DFT results

Q: What does MACE-MPA-0 (machine-learned potential) give for BiPd2Ca2 (space group #15)?
A: The bulk modulus B is 49 GPa.

Task: estimate the PBEsol+DMFT result for the (110) facet of Ni4CoFe5 (space group #83) (7.9 Å film).
Answer: long-time d-shell moment in the paramagnet (maximum over sites) 2.804 μB and largest equal-time local magnetic moment of any d shell 2.920 μB

Q: What does GGA-PBEsol give for the (101) facet of Pt2Hf (space group #139) (12.7 Å film)?
A: The work function φ is 4.9 eV.

Q: What does HISS give for the (10-10) facet of In3NiRh2Y3 (space group #189) (12.8 Å film)?
A: The work function φ is 3.3 eV.

Task: estimate the SOGGA result for a neutral missing N atom (next to 6 Ta) in NbTa2N3 (space group #194) (48-atom cell, from the pure elements) (remark: doubtful: it includes the strain energy of another functional's geometry).
Answer: E_f 3.7 eV

Q: What does HSE give for the (010) facet of Al3InSb4 (space group #8) (8.9 Å film)?
A: The valence band maximum below the vacuum level is 5.2 eV.

Q: What does r2SCAN+SOC give for a neutral Sb vacancy (next to 3 Cu) in Ba2PtCuSb2 (space group P-6m2) (24-atom cell, from the pure elements) (remark: doubtful: it includes the strain energy of another functional's geometry)?
A: The E_f is 3.2 eV.

Q: What does r²SCAN give for a (11-20)-oriented film of Zn2LaSrSi2 (about 8 Å thick (on the ordered crystal's own axes), with Ce for the outermost La)?
A: The calculated band gap E_g is 0.0 eV.

Q: What does vdW-DF3-opt2 give for CaLaGeSn (space group #5)?
A: The density of electronic states g(E) within roughly 0.4 eV on either side of the Fermi level is 0.616 states/eV per atom.

Task: estimate the LAK result for a (001)-oriented film of SrS (about 15 Å thick).
Answer: EA 1.8 eV

Task: estimate the r2SCAN+D3(BJ) result for C substituting for N in Al2GaInN4 (space group #112) (1 in 16).
Answer: net magnetic moment of the simulation cell (spin only) 1 μB and largest single-site spin moment (m_max) 0.408 μB

Task: estimate the BEEF-vdW result for the (10-11) surface of RaAs2O6 (space group P-31m) (13.9 Å film) (remark: doubtful: it includes the strain energy of another functional's geometry).
Answer: surface energy γ 0.5 J/m2

Task: estimate the r2SCAN+D3(BJ) result for CaBaO20 (space group #139).
Answer: ΔE_f -0.3 eV/atom

Q: What does r2SCAN+SOC give for fcc Pt?
A: The density of electronic states g(E) within roughly 0.4 eV on either side of the Fermi level is 1.369 states/eV per atom.

Task: estimate the r²SCAN result for Pt2Al (space group Pnma).
Answer: unit-cell edge length a 5.418 Å, lattice parameter b 4.070 Å, c-axis lattice parameter 7.941 Å, crystallographic density D_x 15.82 g/cc, mean distance to the closest neighbouring atom 2.549 Å and mean nearest-neighbour (NN) distance of platinum for a coordination number of 13 2.804 Å

Task: estimate the HSE result for the (11-20) facet of Ag2CaSrAs2 (space group #164) (8.9 Å film).
Answer: calculated band gap E_g 0.6 eV